Within r2SCAN+rVV10, CeTe3 (space group Cmcm) is found to have a shortest contact between layers of 4.31 Å.